Calculated properties

Q: What does PET-OMat-S (machine-learned potential) give for Hf1 Pt2 [I4/mmm, no. 139]?
A: The shear modulus (Hill average) is 58.13 GPa, the Young's modulus (Hill average) is 158.3 GPa, the elastic constant C11 is 227.5 GPa, the elastic constant C12 is 188.6 GPa, the elastic constant C13 is 145.2 GPa and the elastic constant C33 is 302.7 GPa.

Task: estimate the r2SCAN meta-GGA result for cubic CoGe (remark: without LO-TO splitting).
Answer: top optical phonon 297 cm⁻¹

Q: What does r2SCAN meta-GGA give for Nb2W5 [R-3m]?
A: The resistivity from phonons at 300 K (in the basal plane) is 4.414 μΩ cm, the resistivity from phonons at 300 K (along c) is 5.281 μΩ cm, the electron-phonon coupling constant λ is 0.190 and the electrons' mean free path at 300 K is 22.25 nm.

Q: What does optB88-vdW give for Y3PtGa3Si2 [P-62m]?
A: The volume is 19.5 Å³ per atom.

Task: estimate the r2SCAN meta-GGA result for Pd3 Se2 [R32, no. 155] (under an applied pressure of 5 GPa) (remark: without LO-TO splitting).
Answer: top optical phonon 234 cm⁻¹

Q: What does DFT (PBEsol) give for Ru1 Ta2 W2 [P-1, no. 2]?
A: The lattice constant a is 2.788 Å, the lattice constant b is 4.408 Å, the lattice constant c is 6.906 Å, the density is 17.32 g/cm³, the mean distance to the nearest neighbour is 2.700 Å and the mean distance from Ru to its 8 nearest neighbours is 2.747 Å.

Q: What does HISS give for Mo5 V1 [Cmmm, no. 65]?
A: The theoretical band gap is 0.00 eV.

Q: What does DFT (PBEsol) give for Ni3 Y1 Zn2 [P6/mmm, no. 191]?
A: The lowest optical phonon at the zone centre (negative if imaginary) is -36.56 cm⁻¹.

Q: What does DFT-LDA give for Al1 Ru3 Ti2 [P4/mmm, no. 123] (+3.6% (001) biaxial strain, out-of-plane dimension fixed) (remark: doubtful)?
A: The density of states within about 0.2 eV of the Fermi level is 0.511 states/eV per atom.

Task: estimate the DFT (PBEsol) result for Br1 I2 Sc1 [P2<sub>1</sub>/m, no. 11] (remark: without LO-TO splitting).
Answer: top optical phonon 255 cm⁻¹

Q: What does HISS give for Hf1 N6 Ta2 V3 [P-6m2, no. 187]?
A: The theoretical band gap is 0.00 eV.

Q: What does PBEsol+D3 give for Nowotny–Juza LiZnP ((111) plane strained biaxially by -3%)?
A: The theoretical band gap is 0.92 eV.
As measured, unstrained LiZnP (half-Heusler, F-43m) has a band gap of 2.04 eV.

Q: What does DFT (PBEsol) give for C3 Hf1 Nb1 Ta1 [P4mm, no. 99]?
A: The lowest optical phonon at the zone centre (negative if imaginary) is 85.77 cm⁻¹, the resistivity from phonons at 300 K (in the basal plane) is 27.20 μΩ cm, the resistivity from phonons at 300 K (along c) is 20.01 μΩ cm, the electron-phonon coupling constant λ is 0.752 and the electrons' mean free path at 300 K is 4.509 nm.

Q: What does r2SCAN meta-GGA give for Lu2InSe [R-3m]?
A: The density is 9.174 g/cm³, the mean distance to the nearest neighbour is 2.877 Å, the lattice constant a is 3.821 Å, the lattice constant c is 23.36 Å and the mean distance from the Lu site to its 3 nearest neighbours is 2.809 Å.

Task: estimate the rVV10 result for As3PSe6 [Pm] (on the lattice of As3PTe6) (remark: without LO-TO splitting).
Answer: top optical phonon 322 cm⁻¹

Q: What does HSE06 hybrid DFT give for Hf1 O1 Zr1 [P3m1, no. 156] (remark: doubtful: it includes the strain energy of another functional's geometry)?
A: The energy of formation is -1.80 eV per atom.